Computed values

crystal, symmetry, system, method, remark, result
AlTi2C, #194, MAX phase, DFT (r2SCAN), -, "net Bader charge of Ti on the site with 3 C nearest neighbors 1.42 e; q_Bader(Al), site coordinated by 6 Ti + 6 Al -0.80 e; net Bader charge of C on the site with 6 Ti nearest neighbors -2.04 e"
a-Al2O3 with F (reconstructed), -, "one impact of a neutral 5 eV H atom, normal incidence, impact parameters 1.32 Å to F (0.7 Å above the surface) and 1.45 Å to Al (0.5 Å below), slab at 0 K, depth measured from the topmost host atom, positive inward", r2SCAN molecular dynamics, "one trajectory, not a mean; a learned potential made the glass", E_kin of the slab at 13.6 fs 0.10 eV; E_kin of the slab at 14.8 fs 0.16 eV; E_kin of the slab at 19.1 fs 0.36 eV; E_kin of the slab at 23.7 fs 0.28 eV; E_kin of the slab at 32.5 fs 0.48 eV; E_kin of the slab at 37.2 fs 0.35 eV
lone Fe ad-atom on Ta(100), -, -, transition-state theory on r2SCAN+rVV10, this method missed its lab check on barriers; functionals disagree on its spin, "rate constant k_hop(25 °C) per path, easiest direction 1.8e-09 s⁻¹; rate constant k_hop(100 °C) per path, easiest direction 3.7e-05 s⁻¹; rate constant k_hop(250 °C) per path, easiest direction 3.1 s⁻¹; rate constant k_hop(400 °C) per path, easiest direction 1600 s⁻¹"
wurtzite AlN, P63mc, "Zn on Al's site next to Zn on Al's site, charge +1, spin 3/2, about Cs symmetry, nucleus: Al with 4 N at 1.86 to 1.89 Å, 1.89 Å from the atom with the most spin", DD-PBE0 on HSE06 geometries, -, ²⁷Al nuclear quadrupole coupling constant (NQCC) -4.88 MHz; spin density integrated over the atom's Voronoi cell -0.004 electrons
a shorted capacitor of wurtzite Al0.67Sc0.33N (0001) between Ru(0001) electrodes, -, "8 cation planes thick, ordered alloy with zigzag chains of the rarer cation, hcp Ru strained to fit the film, abrupt single-domain model, polarized from bottom to top, with one N moved from the film's outermost layer into the electrode at the top interface, one per 83 Å², neutral cell", LDA on r2SCAN+rVV10 geometries, not checked against measurements, energy to transfer that N atom into the electrode 2.63 eV
WO3 (tungstia), #14, point defect Mn_W, hybrid DFT (HSE06), -, "Mn–O nearest-neighbour bond length for charge -5 1.80 angstrom; Mn displacement from the ideal lattice site, charge state -5 0.11 angstrom"
bare (001) surface of monoclinic ZrO2, -, "etch step *ZrF3 + HF(g) → *ZrF3-F + H (on 1 F) (HF splitting its H-F bond; once the site has reacted with 3 HF), supercell cross-section 1.07 nm²", rev-vdW-DF2//r2SCAN+rVV10, "not checked against measurements; other bonds change too; the product isn't quite the equation's; the surface is metastable, as it has a lower form", activation energy of the reverse reaction 0.42 eV
β-Si3N4(0001) surface with 6.0 NH2 and 6.0 NH groups per nm², -, "C atom (in a molecule with no bond to the surface; bonded to H, C and 2 Co) of intact adsorbed dicobalt hexacarbonyl tert-butylacetylene, surface concentration Γ = 0.67 nm⁻²", r2SCAN on r2SCAN+rVV10 geometries, -, net Bader charge of the carbon atom in the ground state -0.27 e
gas-phase ion-pair formation e⁻ + CoCp(C2Me2)(CO) → CoCp(C2Me2)⁻ + CO⁺ + e⁻, -, C2Me2: 2-butyne, r2SCAN-D4//ωB97X-D3(BJ), not checked against measurements; the double hybrid and the other functionals disagree, 0 K thermochemical threshold energy 14.39 eV
amorphous Ga-Zn oxide (Ga:Zn = 2:1), -, "O atom (bonded to 2 Ga and 2 Zn; 2.77 Å from the defect) at interstitial H (charge +1; as a hydroxyl; nearest metals Zn at 2.3 Å, Ga at 2.4 Å, Ga at 2.9 Å, Zn at 3.0 Å and Ga at 3.1 Å)", LAK on r2SCAN geometries, such values missed their lab check; a learned potential made the glass; includes a lasting rearrangement of the glass, electric quadrupole coupling constant C_Q of the O-17 nucleus 2.23 MHz
amorphous InGaZnO4 with 6.9 OH/nm², -, "band of the bend of OH bonded to Ga (mixed with the bend of OH bonded to two Zn; the higher in wavenumber of 2 such; one mode per cell) at the reacting site after the step O-HfCl3* + H2O → O-HfCl2(OH)* + HCl (earlier: HfCl4 binds at O-H and loses Cl as HCl), supercell cross-section 1.2 nm²", rev-vdW-DF2, "not checked against measurements; one small patch, and a learned potential made the glass; other bonds also changed, which the equation doesn't show; the product may have lower forms", out-of-plane IR intensity per cell 0.6 km/mol
"4H-SiC(000-1) terminated by one H per top-layer C atom, after adsorption of 6.1 HF nm⁻²", -, "reaction HF(g) → HF(surface, split or whole), 0.98 nm^2 surface supercell", r2SCAN+rVV10, "this method missed its lab check on metals; a rebuilt layer, which a real surface needn't reach; on the hexagonally stacked one of this polytype's two terraces", mean reaction energy between zero coverage and this coverage -1.31 eV; interval-averaged reaction energy (coverage from 4.1/nm² to the current coverage) -1.45 eV